{"compound": "Tb2PbTe", "space_group": "I41/amd", "method": "DFT (r2SCAN)", "lowest E_f (antisite pair) [eV]": 0.31}